DFT results

CoPt2 [Immm, No. 71]
functional: DFT (r2SCAN)
Im ε_inter at ħω = 0.5 eV: 75
Im ε_inter at ħω = 0.75 eV: 68
Im ε_inter at ħω = 1 eV: 51
Im ε_inter at ħω = 1.25 eV: 44
Im ε_inter at ħω = 1.5 eV: 41
Im ε_inter at ħω = 2 eV: 26

TiV5Mo2 [I4/mmm]
functional: DFT (r2SCAN)
Im ε_inter at ħω = 3 eV: 22
Im ε_inter at ħω = 5 eV: 11

La4Os6O19 [I23]
functional: DFT (r2SCAN)
Im ε_inter at ħω = 3 eV: 2.8
Im ε_inter at ħω = 5 eV: 2.8

Co4Al11 [P-1, No. 2]
functional: DFT (r2SCAN)
Im ε_inter at ħω = 0.5 eV: 57
Im ε_inter at ħω = 0.75 eV: 31
Im ε_inter at ħω = 1 eV: 28
Im ε_inter at ħω = 1.25 eV: 27
Im ε_inter at ħω = 1.5 eV: 24
Im ε_inter at ħω = 2 eV: 22

Ti6NbIr5 [Immm]
functional: DFT (r2SCAN)
Im ε_inter at ħω = 0.5 eV: 48
Im ε_inter at ħω = 0.75 eV: 42
Im ε_inter at ħω = 1 eV: 41
Im ε_inter at ħω = 1.25 eV: 42
Im ε_inter at ħω = 1.5 eV: 39
Im ε_inter at ħω = 2 eV: 36

CrAl7 [Fm-3m, No. 225]
functional: DFT (r2SCAN)
Im ε_inter at ħω = 3 eV: 19
Im ε_inter at ħω = 5 eV: 5.5

Ba2RhPtGe [P4/nmm, No. 129]
functional: DFT (r2SCAN)
Im ε_inter at ħω = 0.5 eV: 26
Im ε_inter at ħω = 0.75 eV: 23
Im ε_inter at ħω = 1 eV: 15
Im ε_inter at ħω = 1.25 eV: 17
Im ε_inter at ħω = 1.5 eV: 13
Im ε_inter at ħω = 2 eV: 11

MgGa4Al [C2/m, No. 12]
functional: DFT (r2SCAN)
Im ε_inter at ħω = 0.5 eV: 162
Im ε_inter at ħω = 0.75 eV: 106
Im ε_inter at ħω = 1 eV: 60
Im ε_inter at ħω = 1.25 eV: 37
Im ε_inter at ħω = 1.5 eV: 30
Im ε_inter at ħω = 2 eV: 26